Simulation summary

Compound & Symmetry & Theory & Remark & Result \\
\hline
ZnRh$_2$Y$_5$ & I4/mcm & r²SCAN & - & elastic constant (C11) 89.4 GPa; elastic constant (C12) 59.0 GPa; elastic constant (C13) 52.3 GPa; elastic constant (C33) 71.1 GPa; elastic constant (C44) 24.7 GPa; elastic constant (C66) 28.2 GPa \\
NbSr$_3$As$_4$ & Pnma & r²SCAN+rVV10 & - & volume 27.9 Å³/atom \\
Ir$_2$Mg$_2$SrB & P4/mmm & r²SCAN & - & volume 18.6 Å³/atom \\
NbRb$_2$I$_5$Br & I4mm & r²SCAN+rVV10 & - & computed band gap 0.47 eV \\
UPb$_2$Ag$_2$S$_6$ & C2/m & HSE06 & - & computed least direct gap 1.74 eV; computed band gap with spin-orbit coupling 1.44 eV; computed least direct gap with spin-orbit coupling 1.47 eV \\
C$_9$H$_9$ClO & Fdd2 & r²SCAN+rVV10 & - & volume 9.8 Å³/atom \\
Ba$_3$As$_2$S$_8$ & R$\bar{3}$m & r²SCAN+SOC & - & valence spin splitting 0.00 meV; valence spin splitting coefficient α 0.00 eV Å; conduction spin splitting 0.00 meV; conduction spin splitting coefficient α 0.00 eV Å \\
CoNb$_2$Ge & P2$_1$/m & r²SCAN & - & electrons per atom (filled shells, Nb 4d) 4.3; band centre from the Fermi level (filled shells, Nb 4d) -2.37 eV; electrons per atom (filled shells, Co 3d) 7.7; band centre from the Fermi level (filled shells, Co 3d) -2.55 eV; electrons per atom (filled shells, Ge 4s) 1.3; band centre from the Fermi level (filled shells, Ge 4s) -9.59 eV \\
RhSrF$_6$ & R$\bar{3}$ & r²SCAN & - & electron effective mass 9.00 m_e \\
FrBiC$_2$O$_6$ & C2/c & r²SCAN shifted to the HSE06 gap & - & onset of direct absorption at 1 per μm 5.81 eV; computed onset above band gap 0.09 eV; onset of direct absorption at 10 per μm 6.14 eV; direct absorption at 589 nm 0.00 per μm; efficiency of an ideal solar cell 0.5 μm thick by direct absorption 0.0 % \\
RuNb$_5$Ta$_4$ & P4/mmm & r²SCAN & - & plasma frequency 6.46 eV; rms Fermi velocity 5.23 ×10⁵ m/s; resistivity times mean free path 6.65 ×10⁻¹⁶ Ω m²; lowest plasma frequency 4.21 eV; highest plasma frequency 7.32 eV; resistivity times mean free path along best axis 5.17 ×10⁻¹⁶ Ω m² \\
Pu$_3$SrBa$_4$O$_{12}$ & C2/m & r²SCAN+U & - & volume 17.0 Å³/atom \\
Al$_3$Pr$_2$Ge$_4$ & Cmce & r²SCAN & - & electrons per atom (filled shells, Ge 4p) 2.9; band centre from the Fermi level (filled shells, Ge 4p) -3.29 eV \\
Ga$_2$Rh$_3$Mg$_3$B & P$\bar{6}$2m & r²SCAN & - & unscreened plasma energy of free electrons 2.87 eV; least unscreened plasma energy over polarisations 2.46 eV; lowest plasmon 16.46 eV; sunlight absorbed by an opaque piece 43 %; daylight through a 10 nm film 23 %; width of hyperbolic range 0.00 eV \\
Ti4InSn & C2/m & r²SCAN & metallic, and in good metals electrons carry most of the heat & bulk over shear modulus 1.78; longitudinal sound speed 5.65 km/s; transverse sound speed 3.20 km/s; mean sound speed 3.56 km/s; Debye temperature 403 K; minimum lattice thermal conductivity 0.97 W/(m K) \\
MoNbSr$_2$O$_6$ & P2$_1$/c & HSE06 & - & sizes of the largest moments within atomic spheres (Mo) 1.59 μB \\
HfAg$_3$F$_9$ & Cc & r²SCAN & - & largest spin moment within a sphere 0.46 μB; mean spin splitting in the top 1 eV of filled states 0.014 eV; mean spin splitting in the bottom 1 eV of empty states 0.010 eV; best other order less best altermagnet 0.3 meV per magnetic atom \\
FeYB$_4$ & Pbam & r²SCAN & - & volume 9.6 Å³/atom \\
IrPt$_2$Se$_6$ & C2/m & r²SCAN+rVV10 & - & colour CIELAB (L*) 70; colour CIELAB (a*) 0.00; colour CIELAB (b*) 0.00; colour CIELAB (C*) 0.00 \\
Cd$_4$ZrMg$_3$ & P4/mmm & r²SCAN & - & mean Bader charge (Mg) 1.49 e; mean Bader charge (Zr) 1.10 e; mean Bader charge (Cd) -1.39 e \\
Pt$_2$PdSrGe$_2$ & P$\bar{3}$m1 & r²SCAN & - & field gradient Vzz (Sr) -2.43 ×10²¹ V/m²; field gradient's asymmetry (Sr) 0.00; quadrupole coupling size (Sr) 18.0 MHz; highest NQR line (Sr) 2.99 MHz; field gradient Vzz (Pd) 2.71 ×10²¹ V/m²; field gradient's asymmetry (Pd) 0.00 \\
K3LiPb2Sn2 & Cmcm & r²SCAN & - & formation energy -0.36 eV/atom \\
MnZnF$_6$ & P$\bar{3}$1c & r²SCAN+U & - & mean spins with what they induce (Mn) 3 μB \\
PtPd$_8$Sb$_2$ & C2/m & r²SCAN & - & states at the Fermi level 0.60 per eV per atom \\